Q: What does DFT-PBE give for a trigonal ZrTa₂C₃(101̄0) slab in #164 (11.0 Å film) (remark: doubtful: it includes the strain energy of another functional's geometry)?
A: The surface energy σ is 3.68 J/m2.

Task: estimate the DFT (r2SCAN) result for the (010) surface of InGaAlAs3 in Imm2 (8.2 Å film) (remark: doubtful: it includes the strain energy of another functional's geometry).
Answer: surface energy σ 0.69 J/m2

Task: estimate the optB88-vdW result for a cubic Ta₃Ti(110) slab in #225 (7.0 Å film) (remark: doubtful: it includes the strain energy of another functional's geometry).
Answer: surface energy σ 2.43 J/m2

Q: What does DFT-PBE give for an orthorhombic CrB₄(110) slab in #71 (4.8 Å film) (remark: doubtful: it includes the strain energy of another functional's geometry)?
A: The surface energy σ is 2.44 J/m2.

Task: estimate the PET-OMat-S (machine-learned potential) result for a rhombohedral NaYAsBr(112̄0) slab in #160 (16.5 Å film).
Answer: surface energy σ 0.60 J/m2

Task: estimate the SCAN result for an AlSb(110) slab (13.2 Å film) (remark: doubtful: it includes the strain energy of another functional's geometry).
Answer: surface energy σ 0.69 J/m2

Task: estimate the DFT-PBEsol result for a B33 ZrNi(001) slab (8.0 Å film).
Answer: surface energy σ 2.12 J/m2

Task: estimate the MACE-MPA-0 (machine-learned potential) result for the (010) surface of TiSnO4 in Cmmm (13.4 Å film).
Answer: surface energy σ 0.72 J/m2

Task: estimate the DFT-PBE result for a trigonal Cd₂ZnS₃(112̄0) slab in #156 (4.1 Å film).
Answer: surface energy σ 0.26 J/m2

Task: estimate the DFT-PBEsol result for an orthorhombic HfSi₂(100) slab in #70 (6.3 Å film).
Answer: surface energy σ 2.29 J/m2

Q: What does DFT-PBE give for the (110) surface of TiMo4 in I4/m (15.0 Å film)?
A: The surface energy σ is 3.10 J/m2.

Task: estimate the DFT (r2SCAN) result for a monoclinic IrCoSi₂(100) slab in #4 (13.7 Å film) (remark: doubtful: it includes the strain energy of another functional's geometry).
Answer: surface energy σ 2.31 J/m2

Task: estimate the DFT-PBEsol result for a hexagonal MoRu(112̄0) slab in #187 (6.8 Å film).
Answer: surface energy σ 3.05 J/m2

Task: estimate the DFT-PBE result for a hexagonal Mg₃Au(0001) slab in #194 (4.3 Å film).
Answer: surface energy σ 0.81 J/m2

Task: estimate the vdW-DF-C09 result for the (0001) surface of RuCo2 in P-3m1 (12.5 Å film) (remark: doubtful: it includes the strain energy of another functional's geometry).
Answer: surface energy σ 3.01 J/m2

Q: What does PW91 give for an o-HfO₂(100) slab in #29 (10.5 Å film) (remark: doubtful: the cells may differ in a second way, such as a distortion that only some of them made, so their differences needn't come from the stated change)?
A: The surface energy σ is 1.31 J/m2.

Q: What does DFT-PBEsol give for a trigonal PbGeCSi(112̄0) slab in #156 (7.6 Å film)?
A: The surface energy σ is 0.81 J/m2.

Q: What does PET-OMAD-S (machine-learned potential) give for the (001) surface of OsSbS in P21/c (11.6 Å film)?
A: The surface energy σ is 1.26 J/m2.

Task: estimate the MEAM (force field) result for a trigonal Fe₂Ni(101̄0) slab in #164 (13.5 Å film).
Answer: surface energy σ 2.35 J/m2

Task: estimate the PET-MAD-S 1.6 (machine-learned potential) result for an orthorhombic Cs₂PtH₃F₃(110) slab in #42 (6.2 Å film).
Answer: surface energy σ 0.20 J/m2

Q: What does SevenNet-l3i5 (machine-learned potential) give for a CuPt-ordered In₂AsSb(112̄0) slab (6.7 Å film)?
A: The surface energy σ is 0.34 J/m2.

Q: What does PET-MAD-S 1.6 (machine-learned potential) give for the (11-20) surface of AgAl in R-3m (8.7 Å film)?
A: The surface energy σ is 1.06 J/m2.

Task: estimate the DFT-PBE result for an alpha-Sc(0001) slab (5.1 Å film) (remark: doubtful: it includes the strain energy of another functional's geometry).
Answer: surface energy σ 1.21 J/m2

Q: What does DFT-PBE give for a rhombohedral InAlSe₃(101̄0) slab in #155 (3.9 Å film)?
A: The surface energy σ is 0.04 J/m2.

Q: What does DFT-PBEsol give for a W(111) slab (7.3 Å film)?
A: The surface energy σ is 4.06 J/m2.
When W (Im-3m) is measured, the mean surface energy is 2.8 J/m² (solid-vapor surface).

Q: What does DFT (LDA) give for an orthorhombic PdNi₃(110) slab in #47 (6.2 Å film) (remark: doubtful: it includes the strain energy of another functional's geometry)?
A: The surface energy σ is 2.44 J/m2.

Q: What does DFT (LDA) give for a rhombohedral NaInF₄(112̄0) slab in #166 (5.8 Å film) (remark: doubtful: it includes the strain energy of another functional's geometry)?
A: The surface energy σ is 0.43 J/m2.

Task: estimate the DFT-PBE result for an orthorhombic FeTe₂(001) slab (3.9 Å film) (remark: doubtful).
Answer: surface energy σ 0.71 J/m2

Q: What does vdW-DF-C09 give for a FeB-type MnB(001) slab in #62 (8.1 Å film) (remark: doubtful: it includes the strain energy of another functional's geometry)?
A: The surface energy σ is 4.07 J/m2.

Q: What does DFT (r2SCAN) give for an orthorhombic FeNiB₂(100) slab in #31 (7.7 Å film) (remark: doubtful)?
A: The surface energy σ is 3.21 J/m2.

Q: What does DFT-PBEsol give for an orthorhombic TiGeSi(110) slab in #22 (8.4 Å film)?
A: The surface energy σ is 2.14 J/m2.

Task: estimate the SevenNet-0 (machine-learned potential) result for the (001) surface of NiBi2 in C2/m (16.4 Å film).
Answer: surface energy σ 0.19 J/m2